First-principles data

* Rb2CdZn2O4 (C2/m), (110) surface, 9.8 Å film: r²SCAN electron affinity 2.07 eV
* MgZn3Te4 (P3m1), (11-20) facet, 8.7 Å thick film: LDA electron affinity 3.48 eV
* HfZrTiS6 (Cm), ultrathin sheet, 2L: rev-vdW-DF2 electron affinity 5.75 eV
* CaLa2ThN4 (I4/mmm), (100) surface, 5.1 Å film: GGA-PBEsol electron affinity 1.52 eV
* AgBS2 (C2/c), (001) facet, 6.9 Å thick film: r²SCAN electron affinity 3.85 eV
* LuH2Br, ultrathin sheet: r²SCAN+rVV10 electron affinity 3.03 eV
* Pt6Ge3Si (Amm2), (010) facet, 3.5 Å thick film: HSE electron affinity 4.69 eV
* GeO2 (C2/m), (001) surface, 10.5 Å film: LDA electron affinity 5.87 eV